[PBEsol] SnS2, O substituting for S in a sheet, 1 in 24: E_vac − E_CBM = 5.23 eV
[BEEF-vdW] ordered Sr0.5Ca0.5Si2 (11-20) (P-3m1), 3.9 Å film: E_vac − E_CBM = 3.97 eV
[mBEEF] SrHN (Cmcm), (001) surface, 13.6 Å film: E_vac − E_CBM = 1.37 eV
[HSE06] niobium dioxide (NbO2) (P-1), (010) surface, 8.6 Å film (remark: doubtful): E_vac − E_CBM = 4.44 eV
[HSE06] RaO (Fm-3m), (110) surface, 22.1 Å film: E_vac − E_CBM = 1.02 eV
[MS-PBEl] Rb3Na2AuSb2 (R-3m), (11-20) surface, 11.5 Å film: E_vac − E_CBM = 1.79 eV
[r²SCAN] MgCdHgS3 (010) (Imm2), 4.1 Å film: E_vac − E_CBM = 3.86 eV
[r2SCAN+rVV10] ZrPbO4 (I41/a), (110) surface, 7.4 Å film: E_vac − E_CBM = 5.31 eV
[r2SCAN+D3(BJ)] ordered WS1.5Se0.5 (P21/m), isolated sheet, 1 layer (remark: doubtful): E_vac − E_CBM = 4.03 eV
[r2SCAN+D3(BJ)+SOC] ordered MoS1.5Te0.5 (P2/m), isolated sheet, 3 layers (remark: doubtful): E_vac − E_CBM = 4.80 eV
[r²SCAN] Sn2O3 (R-3), sheet, 1 layer: E_vac − E_CBM = 2.44 eV
[HSE06] MgPb2S2Se (11-20) (P3m1), 8.1 Å film: E_vac − E_CBM = 2.94 eV
[HSE12] KScO2 (11-20) (P63/mmc), 4.8 Å film: E_vac − E_CBM = 0.86 eV
[r²SCAN] PbClI (P4/nmm), (100) surface, 14.2 Å film: E_vac − E_CBM = 3.66 eV
[HSEsol] TlInF3 (110) (C2/m), 8.4 Å film: E_vac − E_CBM = 2.92 eV
[TASK] germanium diiodide (GeI2) (P-3m1), isolated sheet, 2 layers: E_vac − E_CBM = 3.04 eV